Relaxed structures from a DFT study of the gas-phase reaction Ru(dmpd)2 + C6H5OH → Ru(OC6H5)(dmpd) + Hdmpd; second reactant: a molecular model of a phenolic hydroxyl, surface modeled: an oxidised carbon mask, or a resist, Hdmpd: 2,4-dimethyl-1,3-pentadiene, dmpd: 2,4-dimethylpentadienyl

They can include metastable forms and fragments. Learned potentials proposed many of the starting structures.

The reactants' complex (20 C, 28 H, 1 O and 1 Ru atoms, singlet), relaxed in ωB97X-D3(BJ):
50
pbc="F F F"
Ru 0.143 0.925 0.015
C 1.44 0.181 1.595
H 2.49 -0.038 1.376
H 0.947 -0.603 2.167
C 1.139 1.556 1.826
C 2.232 2.598 1.89
H 2.548 2.742 2.937
H 1.901 3.571 1.495
H 3.114 2.271 1.324
C -0.219 2.007 1.904
H -0.369 3.086 2.019
C -1.37 1.245 1.56
C -1.305 -0.149 1.226
H -2.23 -0.544 0.793
H -0.82 -0.862 1.892
C -2.681 1.983 1.411
H -3.244 1.904 2.356
H -2.543 3.051 1.186
H -3.298 1.528 0.624
C 0.879 -0.389 -1.544
H 0.166 -0.518 -2.357
H 1.393 -1.321 -1.287
C 1.714 0.778 -1.493
C 3.198 0.628 -1.25
H 3.633 1.494 -0.73
H 3.409 -0.281 -0.669
H 3.71 0.522 -2.22
C 1.181 2.096 -1.539
H 1.893 2.912 -1.371
C -0.209 2.442 -1.481
C -1.22 1.443 -1.599
H -2.235 1.774 -1.361
H -1.188 0.697 -2.392
C -0.564 3.881 -1.181
H -0.678 4.441 -2.124
H -1.523 3.939 -0.648
H 0.207 4.38 -0.575
O -1.682 -2.082 -1.235
H -1.161 -1.353 -0.848
C -1.257 -3.271 -0.725
C -1.914 -4.433 -1.149
H -2.734 -4.34 -1.867
C -1.518 -5.674 -0.656
H -2.038 -6.576 -0.993
C -0.469 -5.776 0.263
H -0.162 -6.752 0.647
C 0.182 -4.615 0.681
H 1.006 -4.677 1.398
C -0.203 -3.364 0.194
H 0.309 -2.454 0.517
